Simulation summary

compound  system  functional  remark  C_Q (e²qQ/h) of ⁷¹Ga [MHz]  electric-field-gradient (EFG) asymmetry η
non-crystalline Ga-Zn oxide of metal composition Ga:Zn = 5:1  Ga atom (bonded to 5 O; 3.00 Å from the defect) at interstitial H (charge -1; as H on metal; nearest metals Ga at 1.7 Å, Zn at 1.7 Å, Ga at 3.0 Å, Ga at 3.1 Å and Ga at 3.2 Å)  DFT (r2SCAN)  such values missed their lab check; a learned potential made the glass; usually not the lowest form at this charge; includes a lasting rearrangement of the glass  -17.7  0.70